According to r2SCAN, the (10-11) surface plane of boron subarsenide (B$_{6}$As) has a surface energy γ of 2.23 J m-2.
According to r2SCAN, the (311) surface of Mn7Fe (space group Fm-3m) has a surface energy γ of 2.04 J m-2.
According to r2SCAN, cubic Ni$_{2}$Sc(331) (space group Fd-3m) (no spin) has a surface energy γ of 2.08 J m-2.
At the r2SCAN level, NiAs-type MnTe(20-23) shows a surface energy γ of 0.40 J m-2.
According to r2SCAN, cubic Mn$_{7}$SrO$_{12}$(310) has a surface energy γ of 1.43 J m-2.
According to r2SCAN, tetragonal SnMgGd(110) (space group I4/mmm) has a surface energy γ of 0.98 J m-2.
According to r2SCAN, tetragonal MnCaSrO$_{4}$(110) (space group I4mm) has a surface energy γ of 1.11 J m-2.
According to r2SCAN, monoclinic Ga$_{2}$Sr$_{3}$O$_{6}$(100) (space group P2$_{1}$/c) has a surface energy γ of 0.56 J m-2.
At the r2SCAN level, the (100) surface of YNiO3 (space group Pnma) shows a surface energy γ of 1.51 J m-2.
According to r2SCAN+D4, monoclinic Sb$_{2}$C$_{4}$O$_{5}$F$_{12}$(100) (space group C2/c) has a surface energy γ of 0.09 J m-2.
According to r2SCAN, the (11-1) surface of CaSc4O6 (space group C2/m) has a surface energy γ of 0.90 J m-2.
At the r2SCAN+U level, orthorhombic CrFeMgO$_{4}$(001) (space group Imma) (remark: may be polar) shows a surface energy γ of 1.64 J m-2.